DFT results

compound & space group & case & theory & result \\
\hline
BrRhSe & No. 156 & constrained to the RhTeBr lattice & PBEsol+DMFT & max. long-lived d moment (PM state) 0.029 μ_B; largest instantaneous d-shell moment m$_{inst}$ 1.190 μ_B \\
AuIn$_4$ & No. 88 & - & PBEsol & formation enthalpy -0.11 eV atom⁻¹ \\